Computed values

(010)-oriented monoclinic Al₃InN₄ surface [Cm], 8.0 Å film / DFT (r2SCAN) / E_vac − E_CBM: 3.58 eV
rhombohedral TiCrC₂ [R3̄m] / DFT (r2SCAN) / formation energy: -0.42 eV atom⁻¹
LiNbO3-type LiTaO₃, neutral antisite Li on the Ta sublattice, 40-atom cell / r²SCAN+D3(BJ) / net magnetic moment of the simulation cell (spin only): 4 μB / largest atomic spin magnetic moment: 0.884 μB
monoclinic Pt₄SiGe₃ [Pm] / MACE-MPA-0 (machine-learned potential) / formation energy: -0.53 eV atom⁻¹
(112̄0)-oriented trigonal GeSi₅ surface [P3m1], 7.7 Å film, hydrogen-capped / DFT (PBEsol) / VBM depth below vacuum: 4.67 eV
ScTlSe2 [R-3m], (11-20) surface, 7.8 Å film / PET-OMAD-S (machine-learned potential) / surface formation energy: 0.52 J m-2
cubic Ti₂C [Fd3̄m] / DFT (PBEsol) / lattice constant a: 8.550 Å / density ρ: 4.580 g/cm3 / mean nearest-neighbour (NN) spacing: 2.090 Å / minimum interatomic distance: 2.090 Å; vs experimental value: a = 8.6 Å (ordered carbon vacancies, 33 at.% C)
SnSi3 [C2/m], (100) surface, 6.6 Å film, hydrogen-capped / DFT (r2SCAN) / VBM depth below vacuum: 4.89 eV
(112̄0)-oriented hexagonal MnBi surface [P6₃/mmc], 8.3 Å film / CHGNet 0.3.0 (machine-learned potential) / surface formation energy: 0.47 J m-2
monoclinic K₆Si₂O₇ [P2₁/c], neutral O vacancy (site 4 of 4), 30-atom cell, from the pure elements / MACE-MPA-0+D3(BJ) (machine-learned potential) / formation energy: 6.20 eV
rock-salt VC [Fm-3m], Ti substituting for V, 25% Ti / DFT (PBE) / electronic DOS in a window of about ±0.4 eV centered on the Fermi energy: 0.469 states/eV per atom
rhombohedral BiSbSeTe₂ [R3m] / PBE+D3(BJ) / bulk modulus: 39 GPa
orthorhombic SiGe [Imm2], S dopant on a Ge site, 1 in 16 / DFT (r2SCAN) (remark: doubtful: it includes the strain energy of another functional's geometry) / substitution energy: 0.82 eV
cubic Cd₄TeSe₃ [P4̄3m] / DFT (PBE) / density ρ: 5.439 g/cm3 / mean nearest-neighbour (NN) spacing: 2.709 Å / lattice constant a: 6.288 Å / mean Te–neighbor distance (4 nearest neighbors): 2.811 Å / mean Se–neighbor distance (4 nearest neighbors): 2.694 Å
(101̄0)-oriented trigonal In₅GaN₆ surface [P31m], 10.4 Å film / hybrid DFT (HSE06) / theoretical direct band gap: 1.284 eV
(112̄0)-oriented trigonal AuCuSn₂ surface [P3̄m1], 4.3 Å film / DFT (PBEsol) (remark: doubtful: it includes the strain energy of another functional's geometry) / surface formation energy: 0.81 J m-2